## orthorhombic Nb₅Pt intermetallic [Cmmm]
r²SCAN results
ΔHf: -0.27 eV atom⁻¹

## hexagonal Ti₄CuGaN₂ (titanium copper gallium nitride) [P6̄m2], V_Ti× (site 1 of 2), 32-atom host supercell, chemical potentials taken from the elemental phases
LDA results
remark: doubtful: it includes the strain energy of another functional's geometry
formation energy E_f: 4.05 eV

## orthorhombic ordered In₀.₂Al₀.₈As₀.₆Sb₀.₄ [Imm2]
PET-OMAD-S (machine-learned potential) results
mean atomic volume: 26.3 Å^3/atom

## tetragonal RuPt intermetallic [P4/nmm], Al_Pt, 1/16 substitution
r²SCAN results
DOS near EF (about ±0.4 eV): 0.860 states/eV per atom

## monoclinic CaTi₂WO₈ (calcium titanium tungsten oxide) [C2/m]
PBEsol results
ΔHf: -2.82 eV atom⁻¹

## monoclinic SrNi₄Cu₈ intermetallic [C2/m]
PBEsol results
a-axis lattice constant: 9.591 Å
length of lattice vector b: 8.349 Å
lattice parameter c: 4.730 Å

## (112̄0)-oriented rhombohedral ordered Cd₀.₈Zn₀.₂S₀.₈Te₀.₂ surface [R3m], 4.1 Å thick film
PBEsol results
surface formation energy: 0.26 J/m²

## orthorhombic NiCuSn₂ intermetallic [Pmma], V_Ni×, 32 atoms per supercell
BLYP results
DOS near EF (about ±0.4 eV): 0.473 states/eV per atom

## MoCo2Al [P4/mmm]
EAM (force field) results
remark: doubtful: it relaxed to a cell whose proportions differ from the given one's by over 8%
elastic tensor component C44: 68.71 GPa
Poisson's ratio νH in the Hill approximation: 0.345
polycrystalline longitudinal sound velocity: 4.641 km/s
vt (polycrystal): 2.255 km/s
Debye temperature from elastic constants: 315.9 K

## cubic SrMoF₆ (strontium molybdenum fluoride) [Fm3̄m], V_Mo×, 32 atoms per supercell
r2SCAN+rVV10 results
remark: doubtful: the average over energy may be far from the value at the Fermi level itself, and can even change the other way
DOS near EF (about ±0.4 eV): 0.394 states/eV per atom

## A15 AlMo₃, Co_Mo, Co doping level: 4.17%
HSE06 results
DOS near EF (about ±0.4 eV): 0.426 states/eV per atom

## tetragonal ordered In₀.₂₅Ga₀.₂₅Al₀.₅Sb [P4̄2m], Sn_In, 1/6 substitution
HSE06 results
DOS near EF (about ±0.4 eV): 0.367 states/eV per atom

## CaZnAs [C2/m]
PBEsol results
mean atomic volume: 22.0 Å^3/atom

## rhombohedral V₆Mo intermetallic [R3̄], (112̄0) surface, 16.7 Å thick film
PBEsol results
surface formation energy: 3.14 J/m²

## tetragonal Ta₅W₃ intermetallic [P4/mmm], W_Ta× (site 2 of 3), 32-atom supercell, Ta-rich conditions
SCAN+rVV10 results
remark: doubtful: it includes the strain energy of another functional's geometry
formation energy E_f: 0.16 eV

## orthorhombic ordered Rb₂Al₁.₅In₁.₅ [Imm2]
GW (G0W0@HSE06) results
theoretical bandgap energy: 0.45 eV

## trigonal Cs₂TaBr₆ (cesium tantalum bromide) [P3̄m1]
WC results
DOS near EF (about ±0.2 eV): 0.980 states/eV per atom
Voigt–Reuss–Hill shear modulus: 6.98 GPa
VRH Young's modulus: 17.84 GPa
elastic tensor component C11: 32.70 GPa
elastic tensor component C12: 10.95 GPa
elastic tensor component C13: 4.53 GPa

## FeB [Cmcm], Be substituting for Fe, 1 in 12
HSE06 results
remark: doubtful: it includes the strain energy of another functional's geometry
ΔE_sub: 1.09 eV

## triclinic Hg₂In₃Li₃S₅Se₃ [P1]
SevenNet-0 (machine-learned potential) results
ΔHf: -0.72 eV atom⁻¹

## monoclinic Ag₂CdSnS₄ (silver cadmium tin sulfide) [Pm]
HSE06 results
theoretical largest energy gap near the Fermi level: 0.588 eV
theoretical energy gap between occupied and unoccupied states: 0.588 eV

## monoclinic Ti₂Se (titanium selenide) [C2/m], (110) surface, 9.8 Å thick film
MGGAC results
E_vac − EF: 3.51 eV

## trigonal MgAu₂ZnAl intermetallic [P3m1], (112̄0) surface, 6.7 Å thick film
LDA results
remark: doubtful: it includes the strain energy of another functional's geometry
surface formation energy: 1.26 J/m²

## orthorhombic FeRu₃Co₂Ni₂ intermetallic [Fmm2]
HISS results
net magnetic moment μ: 1.75 μ_B/atom

## hexagonal FeCoAs (iron cobalt arsenide) [P6̄2m]
PBEsol results
DOS near EF (about ±0.4 eV): 0.818 states/eV per atom
spin polarization P close to the Fermi level: -59.81 %
highest spin moment of any atom: 1.986 μ_B

## monoclinic GdCuS₂ (gadolinium copper sulfide) [P2₁/c], (100) surface, 12.5 Å thick film
HSE12s results
IP: 5.02 eV

## monoclinic B₂Ba₂CaS₆ [C2/m]
PBEsol results
minimum optical phonon frequency ω_min at the Γ point (imaginary modes negative): 54.69 cm^-1

## tetragonal AgAl₃ intermetallic [P4/nmm], (101) surface, 11.3 Å thick film
LDA results
remark: doubtful
DOS near EF (about ±0.2 eV): 0.386 states/eV per atom

## orthorhombic ordered InSe₀.₅S₀.₅ [Imm2], two-dimensional (2D) nanosheet, number of layers: 1
PBEsol+D3(BJ) results
IP: 6.07 eV

## Ti2CN [P-1], P substituting for C (site 1 of 2), 1 in 6
HSE06 results
ΔE_sub: 2.15 eV

## Lu2CAt2 [P-3m1], sheet, 3 layers
r2SCAN+D3(BJ) results
theoretical lowest direct band-gap energy E_dir: 1.276 eV

## monoclinic UB₂O₆ (uranyl metaborate) [C2/c], two-dimensional (2D) nanosheet, number of layers: 1
r2SCAN+D4 results
energy of cleavage: 0.35 J/m²

## tetragonal Ti₂Ir₆B (titanium iridium boride) [P4/mmm], V_B×, 36 atoms per supercell
HSE06 results
DOS near EF (about ±0.4 eV): 0.257 states/eV per atom